DFT results

At the r2SCAN level, Th2Zn17 in No. 166 shows an Im ε_inter at ħω = 3 eV of 14 and an Im ε_inter at ħω = 5 eV of 8.1. At the r2SCAN level, Y4Mg3Cu2 in No. 12 shows a volume-normalised absorption cross-section of a small spherical particle in water over 400–700 nm of 22 μm²/μm³ and a volume-normalised absorption cross-section of a small spherical particle in water over 700–1350 nm of 5.7 μm²/μm³. At the HSE06 level, AgTeO4 in No. 14 shows a calculated smallest direct gap of 1.65 eV and a calculated Eg (with SOC) of 1.55 eV. At the r2SCAN level, La2MgAlO6 in No. 148 shows a width of the hyperbolic region of 0.00 eV and a ⟨ε2^inter⟩ (800–2500 nm) of 4.8. According to r2SCAN+rVV10, BaZr4Se8 in No. 166 has a worst-axis ρ0λ of 411 ×10⁻¹⁶ Ω m². At the r2SCAN level, K2NaTlF6 in No. 225 shows a bulk elastic modulus of 44 GPa. According to r2SCAN, Rb2CdCr2O8·2H2O in No. 2 has a nearest-neighbour O–H distance of 0.97 Å, a nearest-neighbour Cr–O distance of 1.61 Å, a nearest-neighbour Cd–O distance of 2.25 Å and a nearest-neighbour Rb–O distance of 2.87 Å. At the r2SCAN+rVV10 level, Cs5Pb2S4 in No. 12 shows a Pb-site Vzz of 37.9 ×10²¹ V/m² and a Pb quadrupolar asymmetry parameter ηQ of 0.34. According to r2SCAN, Ca2Zn2Si3 in No. 63 has a reflectance at a wavelength of 450 nm of 53 %, a reflectance at a wavelength of 550 nm of 46 %, a reflectance at a wavelength of 633 nm of 47 % and a reflectance at a wavelength of 650 nm of 48 %. At the HSE06 level, K4Sc3RuO8 in No. 166 shows a calculated bandgap energy of 2.19 eV. At the r2SCAN+rVV10 level, C13H9BCl3N in P-1 shows a nearest-neighbour C–H distance of 1.08 Å, a dNN(C–C) of 1.36 Å, a nearest-neighbour C–N distance of 1.38 Å, a nearest-neighbour B–N distance of 1.59 Å and a nearest-neighbour B–Cl distance of 1.86 Å. According to r2SCAN, Ac2UAs2N2 in C2/m has a nearest-neighbour U–N distance of 1.91 Å, a nearest-neighbour Ac–N distance of 2.63 Å and a nearest-neighbour U–As distance of 2.92 Å. At the r2SCAN+U level, NiRhF6 in No. 148 shows a shear modulus G of 34.2 GPa, a modulus of elasticity of 81.8 GPa, a Poisson coefficient of 0.20, a crystallographic density Dx of 4.81 g/cm^3, an incompressibility K of 41.6 GPa and an A^U of 2.5. According to r2SCAN, BaZn12 in I4/mmm has a ħω_p of 5.24 eV, a Fermi velocity vF (rms) of 8.23 ×10⁵ m/s, a ρ0 × λ of 16.2 ×10⁻¹⁶ Ω m², a minimum unscreened plasma frequency of 4.40 eV, a maximum plasma frequency of 6.60 eV and a resistivity–mean free path product along the best axis of 11.2 ×10⁻¹⁶ Ω m². According to r2SCAN, Fe5Co3 in P4/mmm has a reflectance at a wavelength of 450 nm of 53 %, a reflectance at a wavelength of 550 nm of 52 %, a reflectance at a wavelength of 633 nm of 54 % and a reflectance at a wavelength of 650 nm of 54 %. At the r2SCAN+rVV10 level, Cs2KAu3As2 in No. 166 shows a Bader volume averaged over Cs sites of 36.0 Å³, a Bader volume averaged over K sites of 26.2 Å³, a Bader volume averaged over Au sites of 29.3 Å³ and a Bader volume averaged over As sites of 33.2 Å³. According to r2SCAN+rVV10, Ba3GeS5 in No. 62 has an occupied S 3p band center relative to the valence band maximum of -1.91 eV. According to r2SCAN, Ti2NbGa in P4/mmm has a Ti-3d N(EF) per eV per Ti atom of 1.20, a Nb-4d N(EF) per eV per Nb atom of 1.10, a Ga-4s N(EF) per eV per Ga atom of 0.016 and a Ga-4p N(EF) per eV per Ga atom of 0.52. At the r2SCAN level, La2YIn in P4/mmm shows a dNN(La–La) of 3.46 Å and a nearest-neighbour Y–In distance of 3.46 Å. According to r2SCAN+U, monoclinic Li2MnO3 has a me* (DOS) of 12 m₀, an effective density of states in the conduction band at 300 K of 1e+21 per cm³, an E(next same-spin CB) − E(lowest CB) of 0.05 eV, a hole effective mass mh* of 15 m₀, a m*_DOS,h of 18 m₀ and an effective DOS Nv (T = 300 K) of 1.9e+21 per cm³. At the r2SCAN level, Pd7AlGe2 in No. 139 shows a 4d orbital population per Pd atom (occupied states) of 9.3, an occupied Pd 4d band center relative to the Fermi level of -3.33 eV, a 3p orbital population per Al atom (occupied states) of 2.0, an occupied Al 3p band center relative to the Fermi level of -3.89 eV, a 4s orbital population per Ge atom (occupied states) of 1.4 and an occupied Ge 4s band center relative to the Fermi level of -9.62 eV. According to r2SCAN, MnCu3Zn4 in No. 51 has a largest spin magnetic moment in an atom-centered sphere of 3.71 Bohr magnetons and an energy change from the most favourable altermagnetic order to the most favourable competing order of -111 meV per magnetic atom. According to r2SCAN+U, BiFeVO5 in No. 2 has a hole effective mass at 6° from the c axis of 10 m₀ and a mh* (13° from b) of 16 m₀. At the r2SCAN level, Ca2YOsO6 in No. 14 shows a magnitude of ms(Os) with SOC of 1.34 Bohr magnetons. According to r2SCAN+rVV10, LiMn2ZrSe6 in No. 164 has a 3d orbital population per Mn atom (occupied states) of 5.3, an occupied Mn 3d band center relative to the Fermi level of -3.68 eV, a 4d orbital population per Zr atom (occupied states) of 2.7, a 4p orbital population per Se atom (occupied states) of 4.6 and an occupied Se 4p band center relative to the Fermi level of -3.06 eV. According to r2SCAN, Pd6AuSb in No. 123 has a real permittivity ε′ at 633 nm of -8.6 and an optical dielectric constant (imaginary part, 633 nm) of 19. At the r2SCAN+rVV10 level, SbP2 in No. 12 shows a single-crystal elastic constant C44 of 16.3 GPa, a single-crystal elastic constant C55 of 12.6 GPa, a single-crystal elastic constant C66 of 4.8 GPa, a single-crystal elastic constant C15 of 0.8 GPa, a single-crystal elastic constant C25 of -5.2 GPa and a single-crystal elastic constant C35 of -15.4 GPa. According to r2SCAN, RbTlMoO4 in No. 11 has an average Rb Bader charge of 0.88 e, an average Tl Bader charge of 0.78 e, an average Mo Bader charge of 2.66 e and an average O Bader charge of -1.08 e. At the r2SCAN level, LiNdP4N8 in No. 62 shows a 5d orbital population per Nd atom (occupied states) of 1.3, an occupied Nd 5d band center relative to the valence band maximum of -3.02 eV, a 3p orbital population per P atom (occupied states) of 1.4, an occupied P 3p band center relative to the valence band maximum of -6.89 eV, a 2p orbital population per N atom (occupied states) of 4.4 and an occupied N 2p band center relative to the valence band maximum of -3.51 eV. At the r2SCAN level, Hf5Mn4Co in No. 123 shows a calculated Eg (with SOC) of 0.00 eV. At the HSE06 level, Ba3Ga3N5 in No. 15 shows a calculated bandgap energy of 2.55 eV. According to HSE06, CoPSe (cobalt phosphoselenide) in No. 14 has a calculated bandgap energy of 0.95 eV.